First-principles data

r²SCAN predicts that ordered Mg0.5Zn0.5Ga3 [#123] has an electrons per atom (filled shells, Zn 3d) of 10, a band centre from the Fermi level (filled shells, Zn 3d) of -7.76 eV, an electrons per atom (filled shells, Ga 4s) of 1.3, a band centre from the Fermi level (filled shells, Ga 4s) of -5.62 eV, an electrons per atom (filled shells, Ga 4p) of 2.1 and a band centre from the Fermi level (filled shells, Ga 4p) of -4.22 eV. r²SCAN predicts that Zr6IrPd5 [#71] has an electrons per atom (filled shells, Zr 4d) of 2.9, a band centre from the Fermi level (filled shells, Zr 4d) of -2.54 eV, an electrons per atom (filled shells, Ir 5d) of 7.9, a band centre from the Fermi level (filled shells, Ir 5d) of -3.60 eV, an electrons per atom (filled shells, Pd 4d) of 9.2 and a band centre from the Fermi level (filled shells, Pd 4d) of -3.79 eV. r2SCAN+rVV10 predicts that Ba6Pt2P [#12] has an electrons per atom (filled shells, Ba 5p) of 6.0, a band centre from the Fermi level (filled shells, Ba 5p) of -14.19 eV, an electrons per atom (filled shells, Pt 5d) of 9.5, a band centre from the Fermi level (filled shells, Pt 5d) of -3.04 eV, an electrons per atom (filled shells, P 3p) of 5.0 and a band centre from the Fermi level (filled shells, P 3p) of -1.94 eV. r2SCAN+rVV10 predicts that Tl4InSbCl12 [#123] has an electrons per atom (filled shells, Sb 5s) of 1.3, a band centre from the valence band top (filled shells, Sb 5s) of -10.61 eV, an electrons per atom (filled shells, Sb 5p) of 2.2, an electrons per atom (filled shells, Cl 3p) of 5.4 and a band centre from the valence band top (filled shells, Cl 3p) of -1.61 eV. r2SCAN+rVV10 gives BiAlO3 [#148] an electrons per atom (filled shells, O 2p) of 5.1 and a band centre from the valence band top (filled shells, O 2p) of -2.42 eV. r2SCAN+rVV10 gives C38H34N6 [#2] an electrons per atom (filled shells, C 2p) of 2.8, a band centre from the valence band top (filled shells, C 2p) of -5.49 eV, an electrons per atom (filled shells, H 1s) of 0.6, a band centre from the valence band top (filled shells, H 1s) of -6.71 eV, an electrons per atom (filled shells, N 2p) of 3.7 and a band centre from the valence band top (filled shells, N 2p) of -5.78 eV. r2SCAN+U+rVV10 gives NaPbCrCl6 [P-31c] an electrons per atom (filled shells, Pb 6s) of 2.0, a band centre from the valence band top (filled shells, Pb 6s) of -5.93 eV, an electrons per atom (filled shells, Pb 6p) of 1.2, an electrons per atom (filled shells, Cr 3d) of 4.4, a band centre from the valence band top (filled shells, Cr 3d) of -2.48 eV and an electrons per atom (filled shells, Cl 3p) of 5.5. r²SCAN gives ScZn5 [#191] an electrons per atom (filled shells, Sc 3d) of 2.3, a band centre from the Fermi level (filled shells, Sc 3d) of -1.64 eV, an electrons per atom (filled shells, Zn 3d) of 10 and a band centre from the Fermi level (filled shells, Zn 3d) of -7.86 eV. r²SCAN gives Ca2NiAu3Ga4 [#115] an electrons per atom (filled shells, Ni 3d) of 8.9, a band centre from the Fermi level (filled shells, Ni 3d) of -1.61 eV, an electrons per atom (filled shells, Au 5d) of 9.6, a band centre from the Fermi level (filled shells, Au 5d) of -5.36 eV, an electrons per atom (filled shells, Ga 4s) of 1.4 and a band centre from the Fermi level (filled shells, Ga 4s) of -6.56 eV. r²SCAN predicts that MgVGe [#129] has an electrons per atom (filled shells, V 3d) of 4.0, a band centre from the Fermi level (filled shells, V 3d) of -1.62 eV, an electrons per atom (filled shells, Ge 4s) of 1.6, a band centre from the Fermi level (filled shells, Ge 4s) of -8.94 eV, an electrons per atom (filled shells, Ge 4p) of 3.8 and a band centre from the Fermi level (filled shells, Ge 4p) of -2.84 eV. r²SCAN gives Pd15InBi4 [P4/mmm] an electrons per atom (filled shells, Bi 6s) of 1.7, a band centre from the Fermi level (filled shells, Bi 6s) of -11.54 eV, an electrons per atom (filled shells, Bi 6p) of 2.9 and a band centre from the Fermi level (filled shells, Bi 6p) of -4.77 eV. r²SCAN predicts that Fe2ZrGa [Pmma] has an electrons per atom (filled shells, Fe 3d) of 6.8, a band centre from the Fermi level (filled shells, Fe 3d) of -2.48 eV, an electrons per atom (filled shells, Zr 4d) of 3.1, a band centre from the Fermi level (filled shells, Zr 4d) of -2.18 eV, an electrons per atom (filled shells, Ga 4s) of 1.2 and a band centre from the Fermi level (filled shells, Ga 4s) of -7.00 eV. r2SCAN+rVV10 predicts that TlSe-type thallium indium telluride has an electrons per atom (filled shells, Te 5s) of 1.7, a band centre from the valence band top (filled shells, Te 5s) of -10.75 eV, an electrons per atom (filled shells, Te 5p) of 4.3 and a band centre from the valence band top (filled shells, Te 5p) of -2.18 eV. r²SCAN predicts that CaAu9Bi2 [#166] has an electrons per atom (filled shells, Au 5d) of 9.8, a band centre from the Fermi level (filled shells, Au 5d) of -4.40 eV, an electrons per atom (filled shells, Bi 6s) of 2.0, a band centre from the Fermi level (filled shells, Bi 6s) of -10.84 eV, an electrons per atom (filled shells, Bi 6p) of 3.3 and a band centre from the Fermi level (filled shells, Bi 6p) of -3.14 eV. r²SCAN gives Pb2CuUS5 [#36] an electrons per atom (filled shells, Pb 6s) of 1.9, a band centre from the valence band top (filled shells, Pb 6s) of -7.42 eV, an electrons per atom (filled shells, Pb 6p) of 1.4, an electrons per atom (filled shells, Cu 3d) of 9.6, a band centre from the valence band top (filled shells, Cu 3d) of -1.96 eV and an electrons per atom (filled shells, U 6d) of 2.6. r²SCAN predicts that ZrPd2Au2 [#12] has an electrons per atom (filled shells, Zr 4d) of 2.9, a band centre from the Fermi level (filled shells, Zr 4d) of -2.88 eV, an electrons per atom (filled shells, Pd 4d) of 9.3, a band centre from the Fermi level (filled shells, Pd 4d) of -2.80 eV, an electrons per atom (filled shells, Au 5d) of 9.6 and a band centre from the Fermi level (filled shells, Au 5d) of -4.74 eV.